Q: What does r2SCAN+rVV10 with PBEsol's Born charges and ε∞ give for GdO3Sc (Pnma)?
A: The total (electronic + ionic) dielectric constant (at 0 K) is 24.5.